Calculated properties

monoclinic Sc₃GaN₄ (space group C2/m, no. 12)
functional: DFT-LDA
harmonic average of the effective mass of holes over crystal directions: 0.457 m₀

SnGeBi2Sb2S8 (space group R3m)
functional: DFT (PBE)
harmonic average of the effective mass of holes over crystal directions: 0.708 m₀

orthorhombic Na₃Ag₂Cl₅ (space group Immm, no. 71)
functional: r2SCAN meta-GGA
remark: doubtful
harmonic average of the effective mass of holes over crystal directions: 1.301 m₀

Na3LiH4 (space group Pm-3m)
functional: DFT (PBE)
harmonic average of the effective mass of holes over crystal directions: 1.031 m₀
polycrystalline shear modulus in the Voigt-Reuss-Hill approximation: 21.79 GPa
modulus of elasticity (Hill average): 50.65 GPa
highest zone-center phonon frequency of the computed cell: 903.0 cm^-1
polycrystalline Poisson's ratio ν (Hill average): 0.163
polycrystalline longitudinal sound velocity: 6.474 km s⁻¹